{"compound": "Pu3CeNa4S8", "space_group": "R-3m", "method": "r²SCAN shifted to the HSE06 gap", "refractive index for 589 nm light polarised normal to the c axis": 2.48, "refractive index at 589 nm for light polarized along c": 2.11}
{"compound": "GeV2Br6", "space_group": "C2/m", "method": "r²SCAN+U+rVV10 shifted to the HSE06 gap", "principal refractive index at 589 nm (36° from a)": 2.17, "b-axis refractive index at 589 nm": 2.26, "n at 589 nm along the indicatrix axis 50° from the crystallographic c axis": 2.27}
{"compound": "Mn2Ca3O8", "space_group": "R-3m", "method": "r²SCAN+U shifted to the HSE06 gap", "refractive index for 589 nm light polarised normal to the c axis": 2.13, "refractive index at 589 nm for light polarized along c": 2.15}
{"compound": "weberite-type TaLa3O7", "space_group": "Cmcm", "method": "r²SCAN shifted to the HSE06 gap", "index of refraction for a-polarized light (589 nm)": 2.11, "b-axis refractive index at 589 nm": 2.09, "refractive index at 589 nm for light polarized along c": 2.08}
{"compound": "Ca2Ru2O7", "space_group": "Ima2", "method": "r²SCAN shifted to the HSE06 gap", "index of refraction for a-polarized light (589 nm)": 3.58, "b-axis refractive index at 589 nm": 3.26, "refractive index at 589 nm for light polarized along c": 3.46}
{"compound": "U2PaK2Se6", "space_group": "C2/m", "method": "r²SCAN+rVV10 shifted to the HSE06 gap", "b-axis refractive index at 589 nm": 1.88, "principal refractive index at 589 nm (7° from a)": 1.98, "refractive index at 589 nm nearly normal to the ab plane": 2.28}
{"compound": "Ga2Na2SiS6", "space_group": "Fdd2", "method": "r²SCAN shifted to the HSE06 gap", "index of refraction for a-polarized light (589 nm)": 2.18, "b-axis refractive index at 589 nm": 2.16, "refractive index at 589 nm for light polarized along c": 2.15}
{"compound": "URb2As2S6", "space_group": "C2/m", "method": "r²SCAN+rVV10 shifted to the HSE06 gap", "589 nm index of refraction with vibration direction approximately normal to (100)": 2.47, "n at 589 nm along the indicatrix axis 3° from the crystallographic c axis": 3.31, "b-axis refractive index at 589 nm": 3.35}